formula; space group; system; functional; calculated minimum direct band gap [eV]; experiment
tetragonal TiYRbO4; I4mm, no. 107; at the lattice parameters of RbLaTiO4; DFT-HSE06; 3.862; -
α-NaS; P-62m; +0.8% biaxial strain in the (0001) plane; PBE+D3(BJ); 1.709; -
2H-WTe2; -; uniaxial strain ∥ [1-100]: +0.75%; LDA (VWN); 0.865; -
trigonal S; P3221, no. 154; -; GW (G0W0@PBE); 3.458; -
defect chalcopyrite Ga2CdSe4; -; -; HSE06@PBE; 2.099; smallest direct gap = 2.5 eV (photoconductivity)
hexagonal In2S3; P61, no. 169; -; DFT-PBEsol; 1.665; In2S3 (β, tetragonal, spinel type, I41/amd): smallest direct gap = 2.03 eV
cubic SnCaO3; Pm-3m, no. 221; at the lattice parameters of SrSnO3; DFT-PBEsol; 2.207; -
trigonal GeSi5; P3m1, no. 156; -; DFT-HSE06; 2.190; -